DFT results

Compound  Space group  System  Method  Remark  Result
added nitrogen atom in amorphous W₂C  -  one amorphous cell, energetically most favourable site, W 2.05 Å, W 2.05 Å, W 2.06 Å, W 2.09 Å, W 2.13 Å nearby  DFT (r2SCAN)  a learned potential made the glass  atoms-in-molecules (AIM) net charge on the N atom -1.55 e; approximate partial volume of N 6.7 Å³; largest displacement of any host atom (here W) 0.31 Å
bare TiSi₂ (001) substrate (C54 phase)  -  N atom (bonded to 2 C and Zr, and to Ti of the surface; one of 3 alike) of intact adsorbed Zr(NMe2)4, surface concentration Γ = 0.64 nm⁻²  r2SCAN on r2SCAN+rVV10 geometries  the thin slab distorts; the surface is metastable, as it has a lower form; a bond of the surface opens  ground-state partial charge on N from Bader analysis -1.30 e; Bader atomic charge q(N) in the core-hole final state, hole charge counted -1.23 e; core-hole-induced increase in the adsorbate's Bader electron count (overestimates CT) 0.55; highest minus lowest initial-state N 1s core-level shift (CLS) among like atoms 0.07 eV
hexagonal cadmium selenide (CdSe)  P6₃mc  N solute atom at an Se lattice site near the I2 SF on (0001), net charge -1 e  r2SCAN (VASP)  -  net atomic charge of N from Bader analysis, site nearest the fault plane -1.3 e; d_min(N–Cd) at the site closest to the fault plane 2.180 Å; off-center displacement of N at the site closest to the fault plane 0.01 Å; Q_Bader(N), far from the fault -1.3 e; shortest N–Cd bond length far from the fault 2.181 Å; off-center displacement of N far from the fault 0.01 Å
2H-aluminum nitride  -  Hf_Al–Zn_Al complex, charge 0, atom: N with 2 Al at 1.86 Å, 1 Hf at 2.00 Å and 1 Zn at 2.06 Å, 2.0 Å from the defect  DFT (r2SCAN)  -  ground-state q_Bader(N) -2.03 e; Bader charge difference Δq of N (defective minus pristine crystal) 0.38 e
added nitrogen atom in amorphous Ta₅₀Si₂₀N₃₀  -  in one cell, at the most stable site, with nearby atoms Si 1.72, Ta 2.03, Ta 2.15, Ta 2.16 Å away  DFT (r2SCAN)  a learned potential made the glass  atoms-in-molecules (AIM) net charge on the N atom -1.90 e; approximate partial volume of N 8.5 Å³; largest displacement of any host atom (here Si) 0.55 Å
adsorbate-free Mo (110) facet  -  N atom (in C4H12N2Ti; bonded to 2 C and Ti, and to Mo of the surface) of the adsorbed product of the step Ti(NMe2)3* → Ti(NMe2)2* + NMe2* (earlier: Ti(NMe2)4 dissociates at its bond to NMe2), surface concentration Γ = 0.89 nm⁻²  r2SCAN on r2SCAN+rVV10 geometries  the product may have lower forms  ground-state partial charge on N from Bader analysis -1.28 e; Bader atomic charge q(N) in the core-hole final state, hole charge counted -1.23 e; core-hole-induced increase in the adsorbate's Bader electron count (overestimates CT) 0.70
α-cristobalite SiO2(101) with 2.4 OSiMe3 and 2.4 OH per nm²  -  N atom (in a molecule with no bond to the surface; bonded to H, C and N; donating an H bond to O) of intact adsorbed 1,2,4-triazole, coverage 0.61 per nm²  r2SCAN on r2SCAN+rVV10 geometries  one of several forms of this termination  ground-state partial charge on N from Bader analysis -0.90 e; Bader atomic charge q(N) in the core-hole final state, hole charge counted -0.97 e; core-hole-induced increase in the adsorbate's Bader electron count (overestimates CT) 0.11
hydroxylated m-ZrO₂(-111) slab with 4.5 bridge-bonded OH per nm² of surface  -  N atom (in C4H11N2Zr; bonded to 2 C and Zr, and to Zr of the surface) of the adsorbed product of the step O-Zr(NMe2)3* → O-Zr(NMe2)(NMeCH2)* + HNMe2 (earlier: Zr(NMe2)4 binds at O-H and loses NMe2 as HNMe2), surface concentration Γ = 0.75 nm⁻²  r2SCAN on r2SCAN+rVV10 geometries  the product may have lower forms  ground-state partial charge on N from Bader analysis -1.34 e; Bader atomic charge q(N) in the core-hole final state, hole charge counted -1.23 e; core-hole-induced increase in the adsorbate's Bader electron count (overestimates CT) 0.23
hydroxylated m-HfO₂(001) slab with 7.6 bridge-bonded OH per nm² of surface  -  N atom (in C4H13HfN2O; bonded to 2 C and Hf; one of 2 alike) of the adsorbed product of the step O-Hf(NMe2)3* + H2O → O-Hf(NMe2)2(OH)* + HNMe2 (earlier: Hf(NMe2)4 binds at O-H and loses NMe2 as HNMe2), surface concentration Γ = 0.95 nm⁻²  r2SCAN on r2SCAN+rVV10 geometries  the product may have lower forms  ground-state partial charge on N from Bader analysis -1.29 e; Bader atomic charge q(N) in the core-hole final state, hole charge counted -1.20 e; core-hole-induced increase in the adsorbate's Bader electron count (overestimates CT) 0.16; highest minus lowest initial-state N 1s core-level shift (CLS) among like atoms 0.10 eV
OH/H-terminated Si₀.₅Ge₀.₅(100) (OH on Si and H on Ge of each dimer, alternating sides along the row)  -  N atom (in C8H25HfN4; bonded to 2 C and Hf; one of 3 alike) of reacted Hf(NMe2)4 (turned into C8H25HfN4 (with H from the slab, on O)), surface concentration Γ = 0.82 nm⁻²  r2SCAN on r2SCAN+rVV10 geometries  one random arrangement of the alloy; other products may be lower  ground-state partial charge on N from Bader analysis -1.30 e; Bader atomic charge q(N) in the core-hole final state, hole charge counted -1.21 e; core-hole-induced increase in the adsorbate's Bader electron count (overestimates CT) 0.13; highest minus lowest initial-state N 1s core-level shift (CLS) among like atoms 0.35 eV
bare TiN (100) substrate  -  N atom (in C12H29N3Ta; bonded to 2 C and Ta) of the adsorbed product of the step Ta(NtBu)(NEt2)3 → Ta(NtBu)(NEt2)2* + NEt2*, surface concentration Γ = 0.86 nm⁻²  r2SCAN on r2SCAN+rVV10 geometries  the product may have lower forms; the hole is probably overscreened in this small cell  Bader atomic charge q(N) in the core-hole final state, hole charge counted -1.19 e; core-hole-induced increase in the adsorbate's Bader electron count (overestimates CT) 0.79
fluorine-passivated Si(111) surface with one F per outermost Si atom  -  N atom (bonded to 2 C, and to Si of the surface) of intact adsorbed pyridine, surface concentration Γ = 0.87 nm⁻²  r2SCAN on r2SCAN+rVV10 geometries  an idealized termination  ground-state partial charge on N from Bader analysis -1.51 e; Bader atomic charge q(N) in the core-hole final state, hole charge counted -1.31 e; core-hole-induced increase in the adsorbate's Bader electron count (overestimates CT) 0.19
clean β-Si₃N₄(0001) surface  -  N atom (bonded to N and O) of intact adsorbed N2O, surface concentration Γ = 0.67 nm⁻²  r2SCAN on r2SCAN+rVV10 geometries  the surface is metastable, as it has a lower form; less sure, as electrons probably drifted into a level that the hole pulls down  Bader atomic charge q(N) in the core-hole final state, hole charge counted -0.14 e; core-hole-induced increase in the adsorbate's Bader electron count (overestimates CT) 0.73
(0001) face of hexagonal-phase La₂O₃ after hydroxylation, with OH at an areal density of 10.0 nm⁻²  -  N atom (in C6H16N2Zr; bonded to 2 C and Zr; accepting an H bond from O; one of 2 alike) of the adsorbed product of the step O-H* + O-Zr(NEtMe)3* → (O)2Zr(NEtMe)2* + HNEtMe (earlier: Zr(NEtMe)4 binds at O-H and loses NEtMe as HNEtMe), surface concentration Γ = 0.83 nm⁻²  r2SCAN on r2SCAN+rVV10 geometries  one of several forms of this termination; the surface is metastable, as it has a lower form; the product may have lower forms  ground-state partial charge on N from Bader analysis -1.28 e; highest minus lowest initial-state N 1s core-level shift (CLS) among like atoms 0.06 eV
Si2N2O  Cmc21  N on O's site next to N on O's site, charge +2  DFT (r2SCAN)  -  Bader partial charge q on one nitrogen atom lying 0.0 Å from the defect center -0.84 e; Bader partial charge q on one nitrogen atom lying 1.3 Å from the defect center -0.90 e; q_Bader(Si) averaged over 2 atoms 2.0 Å from the defect center 3.05 e; q_Bader(N) averaged over 2 atoms 2.5 Å from the defect center -2.30 e; q_Bader(Si) averaged over 2 atoms 2.7 Å from the defect center 3.05 e; q_Bader(N) averaged over 2 atoms 2.7 Å from the defect center -2.27 e
amorphous Al₂O₃ with a surface OH density of 7.2 nm⁻²  -  N atom (in C12H33N4Zr; bonded to 2 C and Zr; one of 3 alike) of reacted Zr(NEtMe)4 (turned into C12H33N4Zr (with H from the slab, on O)), surface concentration Γ = 0.45 nm⁻²  r2SCAN on r2SCAN+rVV10 geometries  one small patch, and a learned potential made the glass; the surface is metastable, as it has a lower form; other products may be lower  ground-state partial charge on N from Bader analysis -1.30 e; Bader atomic charge q(N) in the core-hole final state, hole charge counted -1.21 e; core-hole-induced increase in the adsorbate's Bader electron count (overestimates CT) 0.06; highest minus lowest initial-state N 1s core-level shift (CLS) among like atoms 0.23 eV